First-principles data

PET-OMat-S (machine-learned potential) gives Zn4YCa in No. 71 a shear modulus (VRH average) of 24.19 GPa, an E_Hill of 62.64 GPa, a Poisson's ratio νH in the Hill approximation of 0.295, an aggregate compressional wave velocity VP of 4.022 km s⁻¹, a transverse wave speed cT in a polycrystalline solid of 2.169 km s⁻¹ and a ΘD (elastic) of 261.2 K. DFT (r2SCAN) gives a (110)-oriented surface of Au2Ba in No. 141 (6.3 Å thick film) a surface energy per unit area of 0.52 J m⁻².